{"formula": "amorphous InGaZnO4", "case": "O atom (neighbours Ga at 1.90 Å (which has 4 O), In at 2.13 Å (5 O), In at 2.14 Å (5 O); 2.67 Å from the defect) at an O vacancy (charge 0; the missing O was bonded to 1 In, 1 Ga and 1 Zn; nearest metals In at 1.8 Å, Zn at 1.9 Å, Ga at 2.3 Å, In at 2.9 Å and In at 3.5 Å), 1 eV broadening, energy scale calibrated to ZnO's measured peak", "xc": "r2SCAN with half a core hole", "remark": "not checked against measurements; a learned potential made the glass", "cross section at the 1st of 4 maxima in the O K-edge NEXAFS spectrum [Mb]": 1.34, "absolute height of the 2nd of 4 peaks in the oxygen K-edge absorption spectrum [Mb]": 0.88, "σ_peak (O K-edge XAS, peak 3 of 4) [Mb]": 0.61, "O K-edge NEXAFS peak height (absolute cross section, 4th of 4 peaks) [Mb]": 0.53}